AM05 run on TaRu4CN4 [P3m1] finished: density of states within about 0.2 eV of the Fermi energy = 0.816 states/eV per atom
LDA run on BaCuAs [P-6m2], in the BaCuP lattice finished: density of states within about 0.2 eV of the Fermi energy = 0.360 states/eV per atom, mean Fermi velocity ⟨vF⟩ = 2.467 10⁵ m/s
MACE-MPA-0+D3(BJ) (machine-learned potential) run on NaLiH6PtO6 [P3] finished: volume = 8.3 Å³ per atom
PBEsol run on ordered Hg0.25Zn0.75Se0.25Te0.75 [R3m], external pressure of 1 GPa finished: lowest zone-centre optic mode frequency (negative when imaginary) = 20.12 cm^-1